First-principles data

* AlLaLi2O4 (space group I-42m), +2.4% biaxial strain in the (110) plane: DFT (r2SCAN) lowest optical phonon at the zone centre (negative if imaginary) 160.2 cm⁻¹, mean electronic relative permittivity 3.518, long-wavelength refractive index (mean over directions) 1.875
* LiNaLa2Sr2S2Se4 (space group Amm2): DFT (PBEsol) volume 25.8 Å³/atom
* IrMo (space group Amm2): hybrid DFT (HSE06) computed band gap 0.00 eV [experiment: IrMo (Pmma): band gap = 0 eV (a metal, no gap)]
* AlIn2N3 (space group P3m1), at 15 GPa: DFT (r2SCAN) lattice constant a 3.282 Å, lattice constant c 8.209 Å, density 6.475 g/cm³, mean distance to the nearest neighbour 1.968 Å, shortest distance from Al to its first shell of neighbours 1.814 Å, longest distance from Al to its first shell of neighbours 1.963 Å